When NbSi3C2Ge2 (Cm) is calculated with PBE, the mean distance from the Nb site to its first shell of neighbours is 2.261 Å. We ran PBEsol on C5 Ge2 Nb3 Si4 (Cm) and found that its mean distance from the Nb site to its first shell of neighbours is 2.344 Å. We ran r²SCAN on Ag2 Nb8 O21 (C2/m) (remark: doubtful: the result may have an error that comes from the set-up or the analysis) and found that its mean distance from the Nb site to its first shell of neighbours is 2.045 Å. We ran PBEsol on Hf1 Nb3 O8 (Cm) and found that its mean distance from the Nb site to its first shell of neighbours is 2.036 Å.